First-principles data

Q: What does PBE give for In2Ga4ScAlO12 (space group #1)?
A: The energy of mixing from InGa2AlO6 and InGa2ScO6 in the Cm structure is 5.033 meV/atom.

Task: estimate the PBE+D3(BJ) result for a nanosheet of W2HfMoS4Se4 (space group #6) (1-layer-thick film).
Answer: cleavage energy 0.57 J/m2

Q: What does r2SCAN+D3(BJ) give for Cd2Zn2SeTe3 (space group #160)?
A: The hole mass (harmonic mean over directions) is 0.263 m_e.

Task: estimate the BLYP result for N substituting for O (next to 4 Y) in LaYO3 (space group P-3m1) (16.7% N).
Answer: net spin moment of the cell 1 μB and largest spin moment on one atom 0.468 μB